DFT results

gas-phase elimination of atomic fluorine from IF$_6$⁺ yielding IF$_5$⁺ | ωB97M-V//ωB97X-D3(BJ) (remark: not checked against measurements; unsure, as CCSD(T) disagrees) | energy change on dissociation at 0 K 3.20 eV
reaction SbS⁻(g) → Sb(g) + S⁻(g) | ωB97M-V//ωB97X-D3(BJ) (remark: not checked against measurements) | energy change on dissociation at 0 K 3.24 eV
anion dissociation (SnH$_3$⁻ → SnH$_2$ + H⁻, gas phase) | ωB97M-V//ωB97X-D3(BJ) (remark: not checked against measurements) | energy change on dissociation at 0 K 3.13 eV
Al⁻ + S dissociation channel of gas-phase AlS⁻ | ωB97M-V//ωB97X-D3(BJ) (remark: not checked against measurements) | energy change on dissociation at 0 K 6.51 eV
the gas-phase dissociation GeOI⁺ (rearranged) → GeI⁺ + O | ωB97M-V//ωB97X-D3(BJ) (remark: not checked against measurements) | energy change on dissociation at 0 K 3.24 eV
the gas-phase dissociation GeMe2(vinyl)⁻ → GeMe2 + C2H3⁻ | ωB97M-V//ωB97X-D3(BJ) (remark: not checked against measurements; a structure keeps a stray imaginary mode) | energy change on dissociation at 0 K 3.05 eV
Te + O⁺ dissociation channel of gas-phase TeO⁺ | ωB97M-V//ωB97X-D3(BJ) (remark: not checked against measurements) | energy change on dissociation at 0 K 8.02 eV
gas-phase dissociation SiMe2(nPr)⁺ → SiMe2 + nPr⁺ (rearranged) | ωB97M-V//ωB97X-D3(BJ) (remark: not checked against measurements) | energy change on dissociation at 0 K 3.64 eV
gas-phase elimination of atomic iodine from MoClI⁺ yielding MoCl⁺ | ωB97M-V//ωB97X-D3(BJ) (remark: not checked against measurements; includes a large, rough spin-orbit shift) | energy change on dissociation at 0 K 2.06 eV
the gas-phase dissociation PbCl2⁻ → PbCl⁻ + Cl | ωB97M-V//ωB97X-D3(BJ) (remark: not checked against measurements) | energy change on dissociation at 0 K 3.96 eV
gas-phase dissociation SeH(OtBu)⁺ → Se(OtBu)⁺ + H | ωB97M-V//ωB97X-D3(BJ) (remark: not checked against measurements; the ion is at best metastable) | energy change on dissociation at 0 K 2.86 eV
the gas-phase dissociation aniline⁺ → Ph⁺ + NH2 | ωB97M-V//ωB97X-D3(BJ) (remark: not checked against measurements) | energy change on dissociation at 0 K 4.98 eV